{"formula": "isolated H⁰–Mg⁰ atom pair", "case": "lowest-energy state found, classical scattering from the repulsive branch, H incident on Mg at rest, as a function of laboratory energy", "xc": "scalar-relativistic r2SCAN", "remark": "not checked against measurements", "nuclear stopping cross section (at 104 eV) [eV Å²]": 4.47, "nuclear stopping cross section (at 312 eV) [eV Å²]": 4.88, "nuclear stopping cross section (at 1041 eV) [eV Å²]": 4.61}
{"formula": "a-InGaZnO (In:Ga:Zn = 1:2:1)", "case": "Ga atom (bonded to 4 O; 3.17 Å from the defect) at an O vacancy holding two H (charge +2; as one H on metal and a hydroxyl; the missing O was bonded to 2 In, 1 Ga and 1 Zn; nearest metals Zn at 2.0 Å, Ga at 2.1 Å, In at 2.5 Å, In at 2.9 Å and Ga at 3.2 Å)", "xc": "HSE06 on r2SCAN geometries", "remark": "such values missed their lab check; a learned potential made the glass", "quadrupole coupling C_Q of ⁷¹Ga [MHz]": -22.2}
{"formula": "LiNi2Si", "sg": "Fm-3m", "case": "(001) top surface, current along [110], single crystal with fully diffuse surfaces", "xc": "r2SCAN + a Boltzmann size-effect model", "remark": "not checked against measurements; its bulk resistivity comes from a calculation that missed its lab check", "thin-film resistivity at 295 K (5 nm thick) [μΩ cm]": 13.9, "thin-film resistivity at 295 K (10 nm thick) [μΩ cm]": 10.5, "thin-film resistivity at 295 K (20 nm thick) [μΩ cm]": 8.52}
{"formula": "β-Si₃N₄(0001) terminated with 6.0 NH₂/nm² and 6.0 NH/nm²", "case": "etch step (*N)2SiF2 + NH3(g) → (*N)SiF2(NH2) + *NH (NH3 breaking the Si-N back bond; once the site has reacted with 1 HF; the site also has a dative bond to *NH2), lateral cell area of 1.50 nm²", "xc": "HSE06-D3(BJ)//r2SCAN+rVV10", "remark": "not checked against measurements", "adsorption energy before reaction (negative if bound) [eV]": -0.43}
{"formula": "gas-phase dissociation Si(tBu)F3 → Si(tBu)F2 + F", "xc": "r2SCAN-D4//ωB97X-D3(BJ)", "remark": "not checked against measurements", "bond dissociation energy at 0 K [eV]": 6.85}
{"formula": "gaseous SnFCl2", "case": "name: dichlorofluorotin", "xc": "ωB97X-D3(BJ)", "harmonic wavenumber (mode 1 of 6 in ascending order) [cm-1]": 99, "harmonic wavenumber (mode 2 of 6 in ascending order) [cm-1]": 138, "harmonic wavenumber (mode 3 of 6 in ascending order) [cm-1]": 147, "harmonic wavenumber (mode 4 of 6 in ascending order) [cm-1]": 372, "harmonic wavenumber (mode 5 of 6 in ascending order) [cm-1]": 390, "harmonic wavenumber (mode 6 of 6 in ascending order) [cm-1]": 622}
{"formula": "fourth transition state in the aqueous cleavage of the Si-N bond of Si(NH2)3-NHSiH3 (a cluster model of silicon nitride) by H2SO4", "case": "3 further explicit waters, etchant at 1 mol/L, its parts already together, associative path; at this point: Si-O forms", "xc": "B3LYP-D4/C-PCM", "Si-N distance (bond to the leaving group) [Å]": 1.707, "magnitude of the imaginary frequency [cm-1]": 90, "Si-O distance (forming bond) [Å]": 2.882, "angle between the forming bond and the bond to the leaving group [degrees]": 177}
{"formula": "MnP-type NiSi with Ni substituted on Si sites at the (101) twin boundary", "case": "substituting on the most open Si site, one antisite atom per 1.01 nm²", "xc": "r²SCAN", "remark": "not checked against measurements; the antisite atom relaxes over 1 Å off that site", "segregation energy from a substitutional site in bulk NiSi (negative if bound) [eV]": -0.28}
{"formula": "a-InGaZnO (In:Ga:Zn = 1:1:2)", "case": "O atom (bonded to 2 Ga and 1 Zn; 3.01 Å from the defect) at an O vacancy (charge 0; the missing O was bonded to 2 Ga and 1 Zn; nearest metals Ga at 1.5 Å, Ga at 1.8 Å, Ga at 3.2 Å, Zn at 3.3 Å and Zn at 3.4 Å)", "xc": "r²SCAN", "remark": "such values missed their lab check; a learned potential made the glass; includes a lasting rearrangement of the glass", "quadrupole coupling C_Q of ¹⁷O [MHz]": -4.17, "field-gradient asymmetry η": 0.29}
{"formula": "SiH3F adsorbed on Si-terminated hexagonal MoSi2(10-11)", "xc": "optB88-vdW//rev-vdW-DF2", "remark": "the same calculation in rev-vdW-DF2 missed its lab check", "adsorption energy (negative if bound) [eV]": -0.31, "formation energy (against HF(g), SiH4(g) and H2(g)) [eV]": -1.47}
{"formula": "gas-phase dissociation SiCl2(thf) → SiCl(thf) + Cl", "case": "thf: tetrahydrofuran", "xc": "r2SCAN-D4//ωB97X-D3(BJ)", "remark": "not checked against measurements", "bond dissociation energy at 0 K [eV]": 4.39}
{"formula": "gaseous Ta(O)Me3", "case": "name: trimethyloxotantalum", "xc": "ωB97M-V//ωB97X-D3(BJ)", "change in the cation's energy on relaxing from the neutral's geometry [eV]": -0.69}
{"formula": "an O vacancy in a stack of amorphous Al2O3 between Ru(0001) electrodes", "case": "2.1 Å from the electrode's outer plane at interface 1, at a site bonded to 2 Al + 1 Ru, 10.5×10¹³ per cm²", "xc": "r²SCAN", "remark": "one site in one model; only its sign was checked against measurements", "shift of the electron barrier (positive if the effective work function rises) [eV]": -0.50}
{"formula": "δ-AuSn", "xc": "GGA-PBEsol", "remark": "not checked against measurements", "squared Drude plasma energy (along a) [eV²]": 57.5, "squared Drude plasma energy (along c) [eV²]": 47.0}
{"formula": "surface reaction TiF₄* + AlH₂* → AlH₂F* + TiF₃* on the Al-terminated γ-TiAl(110) surface", "xc": "harmonic transition-state theory on optB88-vdW//rev-vdW-DF2", "remark": "the same calculation in rev-vdW-DF2 missed its lab check on barriers", "log10 of the forward rate constant in s⁻¹ (200 °C, per site at unit coverages)": 6.2, "log10 of the forward rate constant in s⁻¹ (300 °C, per site at unit coverages)": 7.4, "log10 of the forward rate constant in s⁻¹ (400 °C, per site at unit coverages)": 8.2}
{"formula": "splitting of BHN(CH₃)₂* into co-products N(CH₃)₂* and BH* on the (321) face of molybdenum", "xc": "rev-vdW-DF2", "remark": "not checked against measurements", "reaction energy (each species adsorbed separately) [eV]": -0.25}
{"formula": "ScAl", "sg": "Pm-3m, cubic", "case": "F at a vacancy trap on the Sc sublattice, F with 2 Al and 3 Sc neighbors", "xc": "RPBE on rescaled r2SCAN geometries", "remark": "not checked against measurements", "binding energy of interstitial F to the vacancy (positive if they attract, without zero-point energy) [eV]": 0.31, "binding energy of interstitial F to the vacancy (positive if they attract, with zero-point energy from r2SCAN) [eV]": 0.30}
{"formula": "clean TiN(100)", "case": "reaction Ru(dmbd)(CO)3 → Ru(dmbd)(CO)2* + CO* (dissociative adsorption; dmbd = 2,3-dimethylbutadiene), 1.16 nm² slab cell", "xc": "RPBE//r2SCAN+rVV10", "remark": "r2SCAN+rVV10 missed its lab check on barriers", "activation barrier (from the adsorbed state) [eV]": 0.61, "transition-state energy (relative to the separated reactants) [eV]": 1.27, "overall barrier (largest rise from any state to a later one) [eV]": 1.27}
{"formula": "hydroxylated α-Al2O3(0001), with 15.3 bridging OH per nm²", "case": "reaction O-H* + O-InMe2* → (O)2InMe* + CH4 (later ligand exchange; following O-H* + InMe3 → O-InMe2* + CH4; the grafted In is bonded to one O and one OH of the surface), 1.37 nm² cell", "xc": "transition-state theory on ωB97M-V//r2SCAN+rVV10", "remark": "r2SCAN+rVV10 missed its lab check on barriers", "log10 of the rate constant of crossing the barrier in s⁻¹ (100 °C)": -0.4, "log10 of the rate constant of crossing the barrier in s⁻¹ (200 °C)": 2.4, "log10 of the rate constant of crossing the barrier in s⁻¹ (300 °C)": 4.2, "log10 of the rate constant of crossing the barrier in s⁻¹ (400 °C)": 5.5}
{"formula": "SiBr* → Br* + Si* on Si-terminated tetragonal WSi₂(112)", "xc": "harmonic transition-state theory on r2SCAN+rVV10//rev-vdW-DF2", "remark": "the same calculation in rev-vdW-DF2 missed its lab check on barriers", "log10 of the forward rate constant in s⁻¹ (200 °C)": 10.0, "log10 of the forward rate constant in s⁻¹ (300 °C)": 10.4, "log10 of the forward rate constant in s⁻¹ (400 °C)": 10.7, "log10 of the backward rate constant in s⁻¹ (300 °C, per site at unit coverages)": 5.1}
{"formula": "rock-salt MgO supercell with 6 of its 16 Mg atoms replaced by Be", "case": "single-domain crystal at 0 K modeled by one zero-stress SQS, strain held fixed, space group P1, pseudocubic lattice constants a ≤ b ≤ c", "xc": "LDA", "remark": "the same calculation in r2SCAN+rVV10 missed its lab check; the rock-salt cell is probably only metastable; the rock-salt cell is far from its ideal form; r2SCAN+rVV10 misses the rise in permittivity seen in real (Be,Mg)O films", "mean static permittivity": 11.0, "static permittivity along a": 13.8, "static permittivity along b": 9.18, "static permittivity along c": 10.2}
{"formula": "polar orthorhombic (Pca21) HfO₂ with Al on 6.25% of the cation sites and compensating vacancies on 1.56% of the O sites", "case": "(001) film, -1% biaxial strain, one Hf₃₀Al₂O₆₃ SQS", "xc": "HSE06 on r2SCAN+rVV10 geometries", "remark": "not checked against measurements", "calculated band gap (counting any defect levels) [eV]": 5.44}
{"formula": "the second transition state in the aqueous oxidation of the Si-Si bond of SiH2(OH)-SiH2SiH3 (a cluster model of silicon) by peracetic acid", "case": "3 further explicit waters, etchant at 1 mol/L, multistep oxidation; at this point: Si-O forms, Si-Si breaks and O-O breaks", "xc": "B3LYP-D4/C-PCM", "Si-Si distance (bond to the leaving group) [Å]": 2.430, "magnitude of the imaginary frequency [cm-1]": 413}
{"formula": "NiAl", "sg": "Pm-3m", "case": "antisite disorder, long-range order parameter 0.91, where 1 is ordered and 0 random", "xc": "r2SCAN on PBEsol geometries", "density of states at the Fermi level [states/(eV atom)]": 0.40, "energy above the perfect crystal [eV/atom]": 0.063}
{"formula": "4H-SiC", "sg": "P63mc", "case": "Ti on Si's site next to a vacancy of C, on the hexagonal site of C and the quasi-cubic site of Si, net spin 1 μB at charge -1 and 0 μB at charge -2", "xc": "HISS + one-dimensional multiphonon theory with HSE06 coupling", "remark": "depends on where the coupling is taken; such values missed their lab check badly, and real capture can be far faster", "direct multiphonon capture cross-section at 300 K (electron capture at charge -1) [cm²]": 2.3e-19}
{"formula": "otherwise clean Si₀.₅Ge₀.₅(001)-2x1", "case": "reaction Cl* + H* → HCl(g) (recombinative desorption) at neighbouring atoms of two dimers in one row (Si-Cl and Si-H), 2.46 nm² slab cell", "xc": "HSE06-D3(BJ)//r2SCAN+rVV10", "remark": "not checked against measurements; one random arrangement of the alloy", "reaction energy (to the separated products) [eV]": 2.57}
{"formula": "metal-ferroelectric-metal stack of (111)-oriented Pca2_1 ZrO₂ and W(111) electrodes at zero bias", "case": "body-centred cubic W strained onto a film of 6 cation planes, atomically abrupt contacts, single-domain state, zero of polarisation at cubic fluorite", "xc": "HSE06 band edges on the r2SCAN+rVV10 line-up", "remark": "this method missed its lab check; the electrode is strained by up to 7.2%", "electron barrier (interface that the polarization points away from) [eV]": 1.26, "electron barrier (interface that the polarization points toward) [eV]": 1.43, "hole barrier (interface that the polarization points away from) [eV]": 4.30, "hole barrier (interface that the polarization points toward) [eV]": 4.14}
{"formula": "bare tungsten(110)", "case": "reaction HfCp2Cl2 → Hf(C5H5)2Cl* + Cl* (HfCp2Cl2 = dichlorobis(cyclopentadienyl)hafnium) at a full inhibitor layer of aniline (bound by aniline → C6H6N* + ½ H2; 2.0 per nm²), less one molecule per cell,, lateral cell area: 1.48 nm²", "xc": "r2SCAN+rVV10", "Bader charge of the reacting Hf atom at the transition state [e]": 1.86, "Bader charge of the reacting Cl atom at the transition state [e]": -0.69}
{"formula": "aqueous cleavage of the Ge-O bond of GeH2(SiH3)-OH (a cluster model of SiGe) by OH⁻", "case": "3 extra explicit H2O, [etchant] = 1 M, associative pathway", "xc": "ωB97M-V/C-PCM//B3LYP-D4", "remark": "this method missed its lab check; the change with temperature is unreliable", "log10 of the Eyring rate per bond in s⁻¹ (80 °C, 1 mol/L of etchant)": 6.1}
{"formula": "Ge (Fd-3m) with Te on 3.12% of the Ge sites (1.4×10²¹ cm⁻³)", "case": "periodic array of neutral dopants, at the undoped r2SCAN lattice, no spin-orbit coupling, conduction band edge taken at L", "xc": "TASK on r2SCAN geometries", "remark": "the same calculation in HSE06 missed its lab check; the sampled k-points may miss some valleys", "rise of the absorption edge (undoped host with as many electrons in jellium) [eV]": 0.830, "optical effective mass (undoped host with as many electrons in jellium) [m_e]": 0.234, "unscreened plasma energy (undoped host with as many electrons in jellium) [eV]": 4.01}
{"formula": "gaseous BHCl2", "case": "name: dichloroborane", "xc": "ωB97M-V//ωB97X-D3(BJ)", "Cl 3p share of the orbital emptied by vertical ionization [%]": 77, "H 1s share of the orbital emptied by vertical ionization [%]": 18, "root-mean-square radius of the orbital emptied by vertical ionization [Å]": 1.9}
{"formula": "polar orthorhombic (Pca21) ZrO₂ with Mg on 3.12% of the cation sites and compensating vacancies on 1.56% of the O sites", "case": "(111) film, -3% biaxial strain, one Zr₃₁MgO₆₃ SQS", "xc": "r2SCAN+rVV10", "density [g/cm³]": 6.107, "effective polar phonon frequency [cm-1]": 313}